Within r2SCAN+D3(BJ), trigonal MoS2Se2V in P3m1, No. 156 (1 GPa) is found to have a dilatation ΔV/V of -2.143 %.
Within r2SCAN+D3(BJ), Pt2Se3Te in P3m1 (at 0.5 GPa) is found to have a dilatation ΔV/V of -1.428 %.
Within DFT (r2SCAN), CdSiN2 in I-42d (at 20 GPa) is found to have a dilatation ΔV/V of -8.377 %.
Within r2SCAN+D3(BJ), 2H-SnS2 in P-3m1 (at 3 GPa) is found to have a dilatation ΔV/V of -7.493 %.
Within DFT (r2SCAN), tetragonal Pb3SeSn2Te4 in I4mm, No. 107 (1.5 GPa) is found to have a dilatation ΔV/V of -3.747 %.
Within DFT (PBEsol), chalcopyrite AlCuS2 (8 GPa) is found to have a dilatation ΔV/V of -7.167 %.
Within DFT (r2SCAN), rhombohedral CaIn2O6Ti in R3, No. 146 (6 GPa) is found to have a dilatation ΔV/V of -3.397 %.
hexagonal MoN in P6_3/mmc, No. 194 (1.5 GPa) was studied in DFT (r2SCAN), where its dilatation ΔV/V equals -0.401 %.